Within Boltzmann equation in r²SCAN, Be2SnGeAs4 [I-4] is found to have a fraction of the phonon thermal conductivity carried by interband tunneling at 300 K (r2SCAN BTE) of 0.21 %, a ratio of κ_L in the most conductive direction to that in the least conductive at 300 K (Boltzmann transport, r²SCAN) of 1.19, a worst-direction phonon thermal conductivity k_ph at 300 K (Boltzmann transport, r2SCAN) of 26.80 W m⁻¹ K⁻¹, a mean relative spectral width of the phonon modes at 300 K from Boltzmann transport theory at the r²SCAN level of 0.31 % and an avg. lattice thermal conductivity (LTC) at 300 K with the r2SCAN meta-GGA of 30.2 W m⁻¹ K⁻¹.
Sr2GaTaO6 [I4/m] was studied in r2SCAN, where its enthalpy of formation equals -3.05 eV/atom.
Within r²SCAN+U, orthorhombic CoFeO(PO₄) [Pnma, #62] is found to have a shear modulus G of 55 GPa and a Young's modulus of elasticity of 147 GPa.
The (0001) face of hexagonal MoRu₃ [P6₃/mmc, #194] was studied in r2SCAN, where its work function φ equals 4.61 eV.
Within r²SCAN+rVV10, the (100) face of monoclinic FeAsTe [P2₁/c, #14] (NM calculation) is found to have a surface energy per unit area of 1.07 J m-2.
Within r²SCAN+rVV10, hexagonal Na₆MgO₄ [P6₃mc, #186] is found to have a shear modulus G of 32 GPa and a Young's modulus of elasticity of 82 GPa.
Within Boltzmann equation in r²SCAN, with As's mass set to 35.6, zinc-blende AlAs (temperature: 300, mass of: As, mass: 35.6) is found to have a share of κ_lat due to interband phonon tunnelling at 300 K (r2SCAN, Boltzmann equation, mass substitution on one element) of 0.40 %, a Γ_4ph/Γ_total of heat-carrying phonons at 300 K (r2SCAN, BTE, mass of one element changed) of 9.2 %, a κ-weighted median phonon MFP at 300 K with mass substitution on one element (Boltzmann transport, r2SCAN meta-GGA) of 329.9 nm, a r2SCAN phonon thermal conductivity in the a direction at 300 K from Boltzmann transport theory with one element's mass artificially altered of 92.10 W m⁻¹ K⁻¹, a b-direction κ_ph at 300 K from the Peierls–Boltzmann equation at the r²SCAN level, with one element assigned a different atomic mass of 92.10 W m⁻¹ K⁻¹ and a lattice thermal conductivity along the c axis at 300 K (BTE, r2SCAN, one element's mass modified) of 92.10 W m⁻¹ K⁻¹.
Within r2SCAN, hexagonal LaIrSn [P-62m, #189] is found to have an imaginary part of the interband dielectric function averaged over 800–2500 nm of 22.0, an average 700–1350 nm optical absorption per particle volume for a small spherical nanoparticle in water of 5.5 μm² per μm³ and an average 400–700 nm optical absorption per particle volume for a small spherical nanoparticle in water of 11.2 μm² per μm³.
Within r2SCAN, LiTbSe2 [R-3m] is found to have a bulk modulus B of 44 GPa.
The (12-1) face of monoclinic SrMgCrF₇ [P2₁/c, #14] was studied in r²SCAN+U, where its surface energy per unit area equals 0.55 J m-2.
The (001) face of orthorhombic Ca₄Zr₃O₁₀ [Pbca, #61] was studied in r2SCAN, where its E_vac − E_VBM equals 4.91 eV.
Within MPB, on r²SCAN+rVV10 with the gap of HSE06, orthorhombic MgZn₂S₃ [Cmc2₁, #36] is found to have a minimum wavelength for anomalous GVD in a waveguide of 666 nm.
Within r2SCAN, the (010) surface of La2In3Sn3 [Pmmm] is found to have a surface energy per unit area of 0.76 J m-2.
rhombohedral Ba₂CuGa [R3m, #160] was studied in Meep, on r²SCAN, where its extinction ratio of the wire grid at 365 nm equals 12.3 dB and its transmission of the wire grid at 365 nm equals 60 %.
Within r2SCAN, the (130) face of orthorhombic Ti₂NbSn [Cmcm, #63] is found to have a surface energy per unit area of 1.93 J m-2.
trigonal Sc₂MoO₆ [P321, #150] was studied in r²SCANh, where its computed energy gap equals 3.52 eV.